Formula & Theory & Remark & Rh-I bond length in the first product (bond formed by the reaction) [Å] & Mayer bond order (MBO) of the newly formed Rh–I bond in the first product & First product's Hirshfeld charge on rhodium [e] \\
\hline
the gas-phase ligand exchange RhF6 + AlI3 → RhF5I + AlFI2 & ωB97X-D3(BJ) & spin-contaminated; a ground state's spin is unsure & 2.68 & 0.68 & 0.81 \\